Computed values

Formula, Symmetry, Case, Functional, Remark, Result
Ca6Mg2N, Fm-3m, "(111) surface, 5.9 Å film", HSEsol, -, theoretical band gap 0.00 eV
Ag2Au, I4/mmm, "neutral gold vacancy defect (Vac_Au), supercell size: 27 atoms", HSE06 hybrid DFT, -, density of states within about 0.4 eV of the Fermi level 0.228 states/eV per atom
LaCuGe2, Cmcm, "(001) surface, 6.3 Å film", PET-MAD-S 1.6 (machine-learned potential), -, surface energy 0.97 J/m2
CuPdV3 (1 1 0) surface, I4mm, 8.5 Å thick film, optPBE-vdW, doubtful: it includes the strain energy of another functional's geometry, surface energy 2.13 J/m2
In3Ir2, -, "(0001) slab, approximately 11 Å thick", r2SCAN meta-GGA, -, density of states within about 0.2 eV of the Fermi level 0.521 states/eV per atom
RbKNaReO4, I-4, -, DFT (PBEsol), -, bulk modulus 38 GPa
BaPt2As2, I4/mmm, "neutral Ba vacancy, 25-atom cell, from the pure elements", HSE06 hybrid DFT, doubtful: it includes the strain energy of another functional's geometry, defect formation energy 3.94 eV
InB3N4, P3m1, "(11-20) surface, 5.5 Å film", HSE12s, "doubtful: the cells may differ in a second way, such as a distortion that only some of them made, so their differences needn't come from the stated change", theoretical band gap 2.00 eV
Pt4UB, P6/mmm, -, HSE06 hybrid DFT, -, density of states within about 0.4 eV of the Fermi level 0.303 states/eV per atom; spin polarisation near the Fermi level 10.99 %; largest spin moment on one atom 2.045 μB
MgRa2Sb2, Ibam, "neutral magnesium vacancy defect (Vac_Mg), 30-atom supercell, referenced to the pure elements", HSE06 hybrid DFT, doubtful: it includes the strain energy of another functional's geometry, defect formation energy 2.56 eV
Sn2Mg2GeO8, C2/m, -, TASK, -, theoretical widest gap near the Fermi level 4.107 eV; theoretical gap between filled and empty levels 4.107 eV
ZnPdZrMg (1 1 0) surface, F-43m, 18.3 Å thick film, vdW-DF-cx, -, density of states within about 0.2 eV of the Fermi level 0.565 states/eV per atom
CuCo2Sc4 (10-11) surface, R-3m, 11.2 Å thick film, r2SCAN meta-GGA, -, density of states within about 0.2 eV of the Fermi level 0.766 states/eV per atom
Al5Ag3, P2/m, "neutral native aluminum interstitial (Al_i), Ag-rich case, periodic cell with 32 atoms", DFT-LDA, doubtful: it includes the strain energy of another functional's geometry, defect formation energy 1.89 eV
PdCaO3, Cmcm, "neutral calcium vacancy defect (Vac_Ca), 30-atom supercell, referenced to the pure elements", SevenNet-0 (machine-learned potential), -, defect formation energy 7.12 eV
InPd4Sr, F-43m, "neutral strontium antisite on the indium site (Sr_In), supercell size: 24 atoms", HSE06 hybrid DFT, -, density of states within about 0.4 eV of the Fermi level 0.298 states/eV per atom
MoTi2Ge2, P4/mbm, -, DFT (PBEsol), -, energy of formation -0.62 eV/atom
CaCu2O4, I41/a, "Au substituting for Cu, 1 in 8", HSE06 hybrid DFT, -, theoretical widest gap near the Fermi level 1.975 eV; theoretical gap between filled and empty levels 1.975 eV
YSc2WHf3N8, C2/m, -, OFR2, doubtful: it includes the strain energy of another functional's geometry, energy of mixing from Sc3WHf3N8 and Y3WHf3N8 in the R-3m structure 16.56 meV/atom
Ru2CoNi2Al5, P4mm, "(110) surface, 8.3 Å film", r2SCAN+rVV10, -, work function 4.95 eV
Pd4Hf3Ge2Si2, C2/m, "neutral silicon antisite on the palladium site (Si_Pd), supercell size: 33 atoms", DFT (PBEsol), -, density of states within about 0.4 eV of the Fermi level 0.392 states/eV per atom
Cu4Ni, I4/mmm, "neutral copper antisite on the nickel site (Cu_Ni), supercell size: 25 atoms", r2SCAN meta-GGA, -, mean outward shift of the defect site's first shell of neighbours 0.010 Å; largest shift of a host atom 0.015 Å
PtBa4P, -, "(001) slab, around 10 Å in thickness, indices relative to the ordered structure's axes, outermost Pt exchanged for Rh", HSE06 hybrid DFT, -, largest spin moment on one atom 0.021 μB
Al9Cu2Ag2Ni2, P3m1, "magnesium dopant on a copper site (Mg_Cu) (site 2 of 2), site fraction 1/6", HSE06 hybrid DFT, -, density of states within about 0.4 eV of the Fermi level 0.199 states/eV per atom